First-principles data

CaMg5N2Bi2 (space group I4/mmm) was studied in sX-LDA (remark: doubtful: it includes the strain energy of another functional's geometry), where its energy of mixing from Ca3NBi and Mg3NBi in the Pm-3m structure equals 11.33 meV/atom.